Computed values

Mo(110)-(2×1) with 0.5 ML of O in threefold hollow sites, surface Mo atom (bonded to O and 10 Mo, and to C of the adsorbate; 1.1 Å below the adsorbate-free surface's top heavy atom) beside intact adsorbed MeCHO, surface coverage 0.89 nm⁻² by RPBE ΔSCF on r2SCAN+rVV10 geometries → Fermi-referenced Mo 3d5/2 XPS binding energy calibrated to a single measured peak 228.11 eV, Mo 3d5/2 core-level shift with respect to the substrate line 0.21 eV